Calculated properties

At the DFT-r2SCAN level, titanium monoaluminide (TiAl) (space group P4/mmm) (L1_0 structure, equibiaxial tension in the (110) plane, stress-free along the normal) shows a M_biaxial (small-strain limit) of 232 GPa.